Calculated properties

Calculations on the (100) surface of Ag3Al4 [C2/m] (17.2 Å film) with DFT (PBEsol) yield a specific surface energy of 1.17 J/m2.
Calculations on the (112̄0) facet of TaNbC [P3m1, #156] (film thickness 6.3 Å) with DFT (PBE) yield a specific surface energy of 3.32 J/m2.
Calculations on the (112̄0) facet of InAlN₂ [P3m1, #156] (film thickness 9.9 Å) with DFT (PBE) (remark: doubtful: it includes the strain energy of another functional's geometry) yield a specific surface energy of 1.30 J/m2.
Calculations on the (100) facet of Li₂Mg [Cmcm, #63] (film thickness 7.3 Å) with MEAM (force field) yield a specific surface energy of 0.49 J/m2.
With PBE+D3(BJ), we obtain for the (112̄0) facet of wurtzite CdTe (film thickness 11.5 Å) (remark: doubtful: it includes the strain energy of another functional's geometry) a specific surface energy of 0.35 J/m2.
With PBE+D3(BJ), we obtain for the (100) facet of In₃Al₂As₂Sb₃ [Imm2, #44] (film thickness 8.9 Å) (remark: doubtful: it includes the strain energy of another functional's geometry) a specific surface energy of 0.61 J/m2.
With SevenNet-0 (machine-learned potential), we obtain for the (010) facet of GaTaO₄ [Pmc2₁, #26] (film thickness 10.0 Å) a specific surface energy of 0.30 J/m2.
Calculations on the (110) facet of Cs₂SiF₆ [Fm3̄m, #225] (film thickness 12.5 Å) with r2SCAN meta-GGA yield a specific surface energy of 0.19 J/m2.
With PET-OMat-S (machine-learned potential), we obtain for the (001) surface of CoGa2 [P4/mmm] (11.4 Å film) a specific surface energy of 0.98 J/m2.
Calculations on the (010) facet of Nb₂O₅ [Pmmn, #59] (film thickness 12.9 Å) with DFT (PBE) (remark: doubtful: it includes the strain energy of another functional's geometry) yield a specific surface energy of 0.51 J/m2.
With DFT (PBEsol), we obtain for the (11-20) surface of Al3NPAs [P3m1] (7.3 Å film) a specific surface energy of 0.42 J/m2.
With r2SCAN meta-GGA, we obtain for the (001) facet of ThB₁₂ [Fm3̄m, #225] (film thickness 7.6 Å) a specific surface energy of 3.66 J/m2.
Calculations on the (111) facet of Ag (film thickness 21.1 Å) with r2SCAN+SOC yield a specific surface energy of 0.95 J/m2. Experiment gives Ag (Fm-3m) a mean surface energy of 1.12 J/m² (at the melting point).
With DFT (PBE), we obtain for the (112̄0) facet of CaGa₂GeTe [P6₃mc, #186] (film thickness 8.5 Å) a specific surface energy of 0.53 J/m2.
With DFT (PBEsol), we obtain for the (101̄0) facet of GaAl₅N₆ [P31m, #157] (film thickness 9.4 Å) a specific surface energy of 2.44 J/m2.
With AM05, we obtain for the (100) surface of Ni2Cu5 [C2/m] (11.9 Å film) (remark: doubtful: it includes the strain energy of another functional's geometry) a specific surface energy of 2.55 J/m2.
With DFT (PBE), we obtain for the (001) facet of rocksalt ScN [Fm3̄m, #225] (film thickness 6.8 Å) a specific surface energy of 1.19 J/m2.
Calculations on the (001) facet of W₂MoSi₆ [C222, #21] (film thickness 6.6 Å) with DFT (PBE) (remark: doubtful: it includes the strain energy of another functional's geometry) yield a specific surface energy of 2.07 J/m2.
With DFT (PBE), we obtain for the (010) surface of PtCu2 [Immm] (9.2 Å film) a specific surface energy of 1.60 J/m2.
With PET-OMat-S (machine-learned potential), we obtain for the (100) facet of MgHg₃ZnTe₅ [Imm2, #44] (film thickness 9.1 Å) a specific surface energy of 0.15 J/m2.
Calculations on the (010) facet of SnS [Pnma, #62] (film thickness 8.0 Å) with PET-OMAD-S (machine-learned potential) yield a specific surface energy of 0.40 J/m2.
Calculations on the (100) facet of Hg₄ZnTe₅ [I4̄m2, #119] (film thickness 9.3 Å) with DFT-LDA (remark: doubtful: it includes the strain energy of another functional's geometry) yield a specific surface energy of 0.27 J/m2.
With r2SCAN meta-GGA, we obtain for the (010) facet of TiMoCo [Ima2, #46] (film thickness 8.8 Å) (remark: doubtful: it includes the strain energy of another functional's geometry) a specific surface energy of 2.82 J/m2.
Calculations on the (11-20) surface of Zn4S3Te [P3m1] (3.9 Å film) with DFT (PBEsol) yield a specific surface energy of 0.29 J/m2.
With WC, we obtain for the (112̄0) facet of AgAl [P6̄m2, #187] (film thickness 4.4 Å) (remark: doubtful: it includes the strain energy of another functional's geometry) a specific surface energy of 1.28 J/m2.
With DFT (PBE), we obtain for the (11-20) surface of In2NP [P3m1] (7.8 Å film) a specific surface energy of 0.37 J/m2.
Calculations on the (110) surface of rock-salt BaTe [Fm-3m] (19.7 Å film) with DFT (PBEsol) yield a specific surface energy of 0.56 J/m2.
Calculations on the (100) facet of LaSbTe [P4/nmm, #129] (film thickness 8.8 Å) with DFT-LDA (remark: doubtful: it includes the strain energy of another functional's geometry) yield a specific surface energy of 0.86 J/m2.
Calculations on the (110) facet of rocksalt InP [Fm3̄m, #225] (film thickness 9.8 Å) with DFT (PBEsol) (remark: doubtful: it includes the strain energy of another functional's geometry) yield a specific surface energy of 0.77 J/m2. Experiment gives InP (F-43m) a surface energy of 0.86 J/m² ((110) face, fracture surface energy).
With vdW-DF-C09, we obtain for the (0001) facet of Zr₃C₂ [R3̄c, #167] (film thickness 5.4 Å) (remark: doubtful: it includes the strain energy of another functional's geometry) a specific surface energy of 2.87 J/m2.
With PET-MAD-S 1.6 (machine-learned potential), we obtain for the (001) facet of PdAg₂ [Immm, #71] (film thickness 4.3 Å) a specific surface energy of 1.20 J/m2.
Calculations on the (110) facet of B2 RuSi (film thickness 12.5 Å) with DFT (PBE) yield a specific surface energy of 1.60 J/m2.